Computed values

the interface of SiGe (Ge content 53.125%) with SiGe (Ge content 84.375%) on a (001) Si substrate was studied in HSE06 + spin-orbit coupling, where its conduction band lineup (Si0.15625Ge0.84375 measured from Si0.46875Ge0.53125) equals 0.125 eV, its valence band lineup (Si0.46875Ge0.53125 measured from Si0.15625Ge0.84375) equals -0.332 eV, its computed band gap of Si0.46875Ge0.53125 equals 0.758 eV and its computed band gap of Si0.15625Ge0.84375 equals 0.552 eV.
the interface of ZnCdSe (Zn content 12.5%) with Zn0.1875Cd0.1875Mg0.625S0.125Se0.875 on a (001) Zn0.25Cd0.75Se substrate was studied in HSE06 + spin-orbit coupling, where its conduction band lineup (Zn0.1875Cd0.1875Mg0.625S0.125Se0.875 measured from Zn0.125Cd0.875Se) equals 0.823 eV, its valence band lineup (Zn0.125Cd0.875Se measured from Zn0.1875Cd0.1875Mg0.625S0.125Se0.875) equals 0.477 eV, its computed band gap of Zn0.125Cd0.875Se equals 1.44 eV and its computed band gap of Zn0.1875Cd0.1875Mg0.625S0.125Se0.875 equals 2.74 eV.